1. Ti3Mo18Re6Se32 in P1: DFT (r2SCAN) atomic volume 21.3 Å3/atom
2. Ba2FeCrO5 in P63/mmc: r2SCAN+U ΔE_f -2.50 eV per atom
3. TiBN2 in Pmc21: DFT (r2SCAN) total magnetic moment per atom 0.00 μB per atom
4. BaTa3Zn5 in P-3m1: DFT (r2SCAN) (remark: the magnetic order is undecided) total magnetic moment per atom 0.04 μB per atom
5. ZnCr2ZrSe6 in Cm: r2SCAN+rVV10 atomic volume 22.2 Å3/atom
6. BiSnTe in P-3m1: r2SCAN+rVV10 total magnetic moment per atom 0.00 μB per atom
7. Bi2ScO6 in P-62m: DFT (r2SCAN) atomic volume 11.0 Å3/atom
8. LaGaO2 in Pnma: DFT (r2SCAN) total magnetic moment per atom 0.00 μB per atom
9. ordered Sn0.8Ge0.2S2 in R-3m: r2SCAN+rVV10 atomic volume 29.3 Å3/atom
10. Sc16RuGa6Al8Si in Fm-3m: DFT (r2SCAN) bulk elastic modulus 87 GPa
11. ScMg3W6Si8 in P1: DFT-PBEsol G 83 GPa, Young's modulus 216 GPa
12. Ba2SrFeN3 in P-1: DFT (r2SCAN) total magnetic moment per atom 0.00 μB per atom